Relaxed structures from a DFT study of the aqueous cleavage of the Si-O bond of Si(OH)2-O in the ring Si(OH)2O(SiH2O)2 (a cluster model of strained SiO2) by H2F3⁻; 3 further explicit waters

They can include metastable forms and fragments. Learned potentials proposed many of the starting structures.

The reactants' complex (3 F, 14 H, 8 O and 3 Si atoms, charge -1, singlet), relaxed in B3LYP-D4 in a continuum of water:
28
pbc="F F F"
O 0.249 0.399 2.143
Si -0.183 1.11 0.76
O 1.033 1.185 -0.323
O -0.721 2.618 1.112
Si -2.145 3.416 0.869
O -3.156 2.356 0.106
Si -2.974 0.789 -0.383
O -1.438 0.349 0.02
F -0.681 -3.119 0
F 3.402 0.291 0.271
F 3.04 -1.97 0.303
O 0.958 -2.14 2.037
O 0.572 -0.191 -2.674
O 1.119 -2.54 -1.464
H 0.528 -0.567 2.128
H 0.285 -2.554 1.459
H -2.724 3.8 2.17
H -1.913 4.587 0.003
H -3.941 -0.065 0.332
H -3.147 0.708 -1.846
H 1.95 0.9 -0.068
H 1.771 -2.135 1.482
H 3.251 -0.795 0.286
H 1.236 0.06 -3.335
H 0.741 0.397 -1.902
H 0.084 -2.859 -0.665
H 1.879 -2.333 -0.865
H 0.925 -1.695 -1.954

The products' complex (3 F, 14 H, 8 O and 3 Si atoms, charge -1, singlet), relaxed in B3LYP-D4 in a continuum of water:
28
pbc="F F F"
O -0.756 -0.759 -1.628
Si -1.748 -1.154 -0.408
O -1.044 -1.727 0.917
O -2.724 0.078 -0.005
Si -2.876 1.396 0.961
O -1.402 2.024 1.282
Si -0.109 2.137 2.297
O 0.947 0.91 2.095
F 2.408 0.829 0.001
F 1.253 -2.73 1.055
F -2.712 -2.291 -1.023
O 0.509 1.505 -1.636
O 2.683 -1.581 -0.461
O 1.38 -2.131 -2.68
H -0.3 0.146 -1.624
H -0.118 -2.14 0.942
H -3.531 0.993 2.223
H -3.666 2.396 0.221
H 0.523 3.443 2.004
H -0.595 2.055 3.691
H 2.044 -2.11 0.253
H 0.537 -1.697 -2.406
H 1.262 1.319 -1.009
H -0.015 2.203 -1.214
H 2.587 -0.569 -0.279
H 2.274 -1.762 -1.365
H 1.659 -1.666 -3.484
H 1.533 0.883 1.28

The products' complex (3 F, 14 H, 8 O and 3 Si atoms, charge -1, singlet), relaxed in B3LYP-D4 in a continuum of water:
28
pbc="F F F"
O -0.273 0.232 -2.096
Si -1.647 -0.192 -1.345
O -1.509 -1.406 -0.296
O -2.373 1.11 -0.706
Si -3.137 1.778 0.583
O -2.241 1.58 1.934
Si -0.784 1.735 2.683
O 0.416 1.021 1.832
F 0.442 -1.441 1.292
F 4.445 -2.622 0.435
F -2.612 -0.729 -2.514
O 1.613 1.336 -0.639
O 2.501 -1.355 -0.274
O 1.489 -1.852 -2.758
H 0.434 0.72 -1.563
H -0.727 -1.445 0.349
H -4.431 1.102 0.799
H -3.302 3.216 0.291
H -0.434 3.167 2.78
H -0.94 1.111 4.015
H 3.627 -2.105 0.139
H 0.998 -2.684 -2.838
H 1.187 1.42 0.246
H 2.148 0.519 -0.544
H 1.72 -1.445 0.347
H 2.171 -1.634 -1.167
H 0.799 -1.158 -2.666
H 0.422 0.019 1.682

An intermediate (3 F, 14 H, 8 O and 3 Si atoms, charge -1, singlet), relaxed in B3LYP-D4 in a continuum of water:
28
pbc="F F F"
O -0.425 -0.013 -1.849
Si 1.141 -0.247 -1.215
O 2.493 -0.519 -2.168
O 0.831 -1.951 -1.161
Si 0.771 -3.171 -0.109
O 0.96 -2.535 1.415
Si 1.231 -0.963 1.822
O 1.306 -0.063 0.456
F -1.623 2.411 -1.848
F -2.305 -1.303 -1.131
F 1.398 1.464 -1.375
O 0.801 2.554 1.384
O -2.666 0.033 1.231
O -1.756 2.469 0.52
H -0.728 0.918 -1.945
H 2.933 0.301 -2.433
H 1.869 -4.14 -0.339
H -0.531 -3.871 -0.16
H 2.512 -0.861 2.551
H 0.112 -0.483 2.663
H -1.475 -0.779 -1.465
H -2.549 -0.531 0.436
H 1.124 1.768 0.892
H 1.284 3.305 1.007
H -2.084 1.576 0.818
H -2.108 -0.369 1.914
H -1.69 2.452 -0.781
H -0.826 2.547 0.869
